crystal; symmetry; case; method; remark; result
anti-CdI2-type Ti2O; P-3m1; (10-10) surface, 10.3 Å film; PBE; -; DOS within ~0.2 eV of EF 1.248 states/eV per atom
Al5NiPt2Ru2 (110) surface; P4mm; 4.4 Å film; r2SCAN; -; DOS within ~0.2 eV of EF 0.651 states/eV per atom
Ge3SiSn2; P3m1; -; r2SCAN; doubtful; DOS within ~0.2 eV of EF 0.028 states/eV per atom
MnFeNi; P3m1; (11-20) surface, 3.6 Å film; PBEsol; doubtful; DOS within ~0.2 eV of EF 1.806 states/eV per atom
AlSc2 (11-20) surface; P63/mmc; 12.2 Å film; PBE; -; DOS within ~0.2 eV of EF 1.261 states/eV per atom
TaW (010) surface; Cmmm; 6.9 Å film; LDA; -; DOS within ~0.2 eV of EF 0.929 states/eV per atom
N4Nb2TaZr; P3m1; -; PBE; -; DOS within ~0.2 eV of EF 0.203 states/eV per atom
MoS4Ta; Pm; two-dimensional (2D) nanosheet, 1 layer; LDA; -; DOS within ~0.2 eV of EF 0.457 states/eV per atom
TiAl2; -; (010) film, about 12 Å thick, with Si for the outermost Al; PBEsol; -; DOS within ~0.2 eV of EF 0.543 states/eV per atom
Fe2Ni3 (100) surface; C2/m; 3.6 Å film; LDA; -; "DOS within ~0.2 eV of EF 1.302 states/eV per atom; spin polarisation of the electronic states near the Fermi level -72.96 %; max. atomic spin moment ms 2.910 μ_B"
Ti2InC; P63/mmc; (11-20) surface, 4.7 Å film; r2SCAN; -; DOS within ~0.2 eV of EF 0.726 states/eV per atom
γ''-FeN (110) surface; -; 22.1 Å film; RPBE; doubtful; DOS within ~0.2 eV of EF 0.578 states/eV per atom